Computed values

At the r²SCAN level, rhombohedral TaLaBa2O6 (R-3, No. 148) shows a theoretical width of the largest electronic gap close to E_F of 4.208 eV and a theoretical gap between the highest occupied and lowest unoccupied levels of 4.208 eV.
At the HSE06 level, K2NaAg3C6N6 (P-31m) shows a theoretical width of the largest electronic gap close to E_F of 3.584 eV and a theoretical gap between the highest occupied and lowest unoccupied levels of 3.584 eV.
At the WC level, an arsenic dopant on a phosphorus site (site 2 of 5) in monoclinic Al5InP5Sb (Cm, No. 8) (site fraction 1/15) shows a theoretical width of the largest electronic gap close to E_F of 0.728 eV and a theoretical gap between the highest occupied and lowest unoccupied levels of 0.728 eV.
At the HSE06 level, trigonal AlFeF6 (P-31c, No. 163) shows a theoretical width of the largest electronic gap close to E_F of 5.521 eV, a theoretical gap between the highest occupied and lowest unoccupied levels of 5.521 eV and a maximum local spin moment of 4.301 μB.